Simulation summary

Q: What does r²SCAN+rVV10 give for free-standing 2H-WSe2 monolayer with Na at the W site (remark: not checked against measurements)?
A: The formation energy when neutral (from bcc Na and bcc W) is 3.83 eV.

Q: What does PBE0-D3(BJ)//ωB97X-D3(BJ) give for the gas-phase dissociative ionization e⁻ + SnMe2F → SnMe2⁺ + F + 2 e⁻ (remark: not checked against measurements)?
A: The thermochemical threshold energy at 0 K is 11.57 eV.

Task: estimate the r²SCAN molecular dynamics result for one impact of a neutral 8 eV He atom on W(100) without adsorbates (incident along the normal, on a line that passes 0.19 Å from W 1.5 Å below the top and 0.21 Å from W 4.7 Å below the top, slab at 0 K, depths below the host's highest atom, negative above it) (remark: one trajectory, not a mean).
Answer: kinetic energy of the projectile (at 0.7 fs) 7.89 eV, kinetic energy of the projectile (at 4 fs) 7.64 eV, kinetic energy of the projectile (at 7.4 fs) 7.02 eV, kinetic energy of the projectile (at 11.1 fs) 5.78 eV, kinetic energy of the projectile (at 15.3 fs) 4.02 eV and kinetic energy of the projectile (at 20.1 fs) 0.55 eV

Q: What does r²SCAN-D4//rev-vdW-DF2 give for solid Si6Cl12 (SMILES Cl[Si]1(Cl)[Si](Cl)(Cl)[Si](Cl)(Cl)[Si](Cl)(Cl)[Si](Cl)(Cl)[Si]1(Cl)Cl) (molecular crystal, space group C2/c, 2 formula units per primitive cell) (remark: the same calculation in rev-vdW-DF2 missed its lab check on differences between like compounds; melting and decomposition are ignored)?
A: The log10 of the vapor pressure in Pa (25 °C) is 0.4, the log10 of the vapor pressure in Pa (75 °C) is 2.6, the log10 of the vapor pressure in Pa (125 °C) is 4.2, the log10 of the vapor pressure in Pa (175 °C) is 5.5 and the sublimation temperature at a vapor pressure of 1 Torr is 337 K.

Task: estimate the r²SCAN on HSE06 geometries result for Si on N's site in β-Si3N4 [P63/m] (charge +2, spin 1/2, on the N site with 3 Si at a mean 1.73 Å, about C1 symmetry, nucleus: N with 3 Si at 1.71 to 1.74 Å, 2.97 Å from the atom with the most spin) (remark: in a test radical the isotropic part was over 25% off the all-electron value).
Answer: isotropic ¹⁴N hyperfine coupling a 14.0 MHz and axial ¹⁴N hyperfine coupling b (A∥ = a + 2b) 4.16 MHz

Q: What does rev-vdW-DF2//r²SCAN+rVV10 give for hydroxylated anatase TiO2(001), with 4.7 terminal OH per nm², after adsorbing 0.8 HF per nm² (1.28 nm² cell) (remark: a rebuilt layer, which a real surface needn't reach)?
A: The shift of the vacuum level from the unmodified surface (against the potential deep in the slab) is -0.16 eV.

Q: What does scalar-relativistic Hartree-Fock give for a single gas-phase pair of neutral F and Y atoms (lowest electronic state found, relative to the separate atoms) (remark: not checked against measurements)?
A: The interaction energy (1.6 Å apart) is -2.814 eV.

Q: What does ωB97M-V//ωB97X-D3(BJ) give for the gas-phase dissociative ionization e⁻ + AlMe(tBu) → AlMe⁺ + tBu + 2 e⁻ (remark: not checked against measurements)?
A: The thermochemical threshold energy at 0 K is 8.93 eV.

Task: estimate the r2SCAN result for a Ga atom (bonded to 4 O; 3.74 Å from the defect) at an O vacancy (charge 0; the missing O was bonded to 3 Ga; nearest metals Ga at 1.5 Å, Ga at 1.6 Å, Ga at 2.2 Å, Ga at 3.4 Å and Ga at 3.5 Å) in amorphous Ga2O3 (a-Ga2O3) (remark: such values missed their lab check; a learned potential made the glass).
Answer: quadrupole coupling C_Q of ⁷¹Ga 25.6 MHz and field-gradient asymmetry η 0.14

Task: estimate the HSE06 result for N on O's site in amorphous In-Ga-Zn oxide (In:Ga:Zn = 2:3:1) (at an O site originally bonded to Ga at 1.85 Å, Ga at 2.02 Å, In at 2.09 Å, Fermi level at the conduction band minimum, against ½N2 and ½O2) (remark: a learned potential made the glass; not checked against measurements, and a related check on crystals missed; one site in one model).
Answer: formation energy (charge +1) 4.99 eV

Task: estimate the PBEsol result for cleavage along a (0001) plane decorated with H interstitials in hexagonal cobalt [P6_3/mmc] (9.56 H per nm² or 1 per 2 primitive cells of the plane, neutral cell, cut between atomic planes 1.98 Å apart).
Answer: rigid separation energy (at a rigid opening of 2.2 Å) 4.062 J/m² and rigid separation energy (rigidly separated, far apart) 4.284 J/m²

Q: What does HSE06-D3(BJ)//r²SCAN+rVV10 give for the reaction O-H* + MoCl5 → O-MoCl4* + HCl at a full inhibitor layer of CF3COOH (bound by CF3COOH + OH* → C2O2F3* + H2O; 3.6 per nm²) on non-crystalline Al2O3 with 7.2 surface OH groups per square nanometer (1.11 nm² cell) (remark: not checked against measurements; one patch of a glass that a learned potential made; the slab has a lower form)?
A: The transition-state energy (relative to the separated reactants) is 1.36 eV, the activation barrier (from the adsorbed state) is 2.12 eV, the shift of the transition-state energy by the inhibitor (inhibited less uninhibited surface, each at its best site) is 2.81 eV, the reaction energy (from the separated reactants to the adsorbed products) is 0.27 eV and the reaction energy (from the separated reactants to the separated products) is 0.31 eV.

Task: estimate the r²SCAN+rVV10 result for a free-standing (111) film of 5 cation layers cut from cubic P-43m HfO2 (with 4 H2O taken up on each face per 44 Å² cell) (remark: not checked against measurements; the film left that phase as it relaxed, and what it became depends on the search).
Answer: excess energy per surface area (mean of both faces, relative to the crystal and free H2O at 0 K) -0.369 J/m² and energy relative to the bulk monoclinic (P21/c) phase and free H2O at 0 K 49.9 meV per cation

Task: estimate the LDA result for a 3-layer stack of GaS in AbbA CaaC AbbA stacking (sites lettered from the bottom, anions in capitals) (remark: not checked against measurements).
Answer: lattice constant (fixed at the lone layer's) 3.532 Å, electrostatic potential step (vacuum above minus below) 0.0 mV and out-of-plane 2D polarization (positive upward) 0.000 pC/m

Q: What does r²SCAN on r²SCAN+rVV10 geometries give for the reaction Si-Si + H2 → Si-H + H-Si of one molecule with one Si-Si bond in a-Si:H (10% H, H12Si108 cell) (at one 2.37 Å bond picked for a low transition state, with the attacked Si bonded to 4 Si, and the leaving Si to 4 Si at angles of 84°, 121° and 131° to the bond) (remark: the same calculation in r2SCAN+rVV10 missed its lab check on reaction energies; a learned potential made the glass; some cells of the glass have a lower form)?
A: The reaction energy (from the free gas and the empty glass, negative if favourable) is 0.30 eV.

Q: What does rev-vdW-DF2 give for CHCHC(O)CCHC on the (110) surface of molybdenum (remark: this method missed its lab check)?
A: The formation energy (against CH4(g), H2O(g) and H2(g)) is 4.65 eV.

Q: What does DD-RSH-CAM give for Al_Zr in orthorhombic HZO [Cmmm]?
A: The distance from the Al atom to its nearest neighbour, O (charge -1) is 1.98 Å and the displacement of the Al atom from the lattice site (charge -1) is 0.02 Å.

Q: What does a collision-limit estimate on PBE0-D3(BJ) give for the gas-phase reaction ZrCl3(OiPr) → ZrCl2(OiPr) + Cl (remark: not checked against measurements)?
A: The log10 of an upper bound on the high-pressure rate constant in s⁻¹ (200 °C) is -36.3, the log10 of an upper bound on the high-pressure rate constant in s⁻¹ (300 °C) is -27.0 and the log10 of an upper bound on the high-pressure rate constant in s⁻¹ (400 °C) is -20.4.

Task: estimate the r2SCAN result for the V_W–F complex in cubic tungsten mononitride [Pm-3m] (F next to 3 W, host N displaced off the lattice sites).
Answer: vibrational energy ħω of F in the fixed host (lowest of three modes) 31 meV, vibrational energy ħω of F in the fixed host (middle of three modes) 43 meV and vibrational energy ħω of F in the fixed host (highest of three modes) 48 meV

Q: What does r2SCAN give for an O atom (bonded to 2 In and 2 Zn at 1.93 to 2.16 Å) in amorphous In-Zn oxide (In:Zn = 1:3) (defect-free, quenched sample 2) (remark: such values missed their lab check; a learned potential made the glass)?
A: The quadrupole coupling C_Q of ¹⁷O is -1.58 MHz and the field-gradient asymmetry η is 0.77.

Task: estimate the HSE06 + Boltzmann transport with a constant mean free path result for NiAs-type PtSb (r2SCAN structure) (remark: not checked against measurements).
Answer: transverse orbital magnetoresistance Δρ/ρ (averaged over three axes, with field times mean free path at 100 T nm) 1.7 %, transverse orbital magnetoresistance Δρ/ρ (averaged over three axes, with field times mean free path at 1000 T nm) 38 %, longitudinal orbital magnetoresistance Δρ/ρ (averaged over three axes, with field times mean free path at 100 T nm) 0.60 % and longitudinal orbital magnetoresistance Δρ/ρ (averaged over three axes, with field times mean free path at 1000 T nm) 12 %

Q: What does B2GP-PLYP-D3(BJ)//ωB97X-D3(BJ) give for the gas-phase dissociative electron attachment e⁻ + FeCpCl(CO) → FeCp(CO) + Cl⁻ (remark: not checked against measurements; a ground state's spin is unsure; spin-contaminated)?
A: The thermochemical threshold energy at 0 K is 0.03 eV.

Task: estimate the PBEsol ΔSCF on r²SCAN+rVV10 geometries result for a surface Al atom (bonded to 6 Ru and 3 Al, and to N of the adsorbate; 0.2 Å above the adsorbate-free surface's top heavy atom) beside intact adsorbed ZrCp(NMe2)3 on clean (110) surface of RuAl (coverage 1.00 per nm²) (remark: its lab check passed, but had no case like this).
Answer: core-level Al 2p3/2 binding-energy shift (relative to the substrate's own line) 0.61 eV

Task: estimate the r2SCAN result for an O atom (bonded to 3 In and 1 Zn; to 3 In without the defect; 2.77 Å from the defect) at interstitial H (charge -1; as H on metal; nearest metals Zn at 1.8 Å, In at 1.9 Å, Zn at 2.4 Å, In at 3.3 Å and Zn at 3.4 Å) in amorphous In-Ga-Zn-O (In:Ga:Zn = 2:1:2) (remark: such values missed their lab check; a learned potential made the glass; usually not the lowest form at this charge).
Answer: quadrupole coupling C_Q of ¹⁷O -1.64 MHz and field-gradient asymmetry η 0.81